First-principles data

crystal & symmetry & system & theory & result \\
\hline
NiAu2In4 & R-3m & on the lattice of PdAu2In4 & HSE06 hybrid DFT & DOS within ~0.2 eV of E$_{F}$ 0.375 states/eV per atom \\
NbHf$_{2}$Ag$_{2}$PO$_{10}$ & C2 & - & DD-r2SCANH+SOC & calculated energy band gap 5.27 eV \\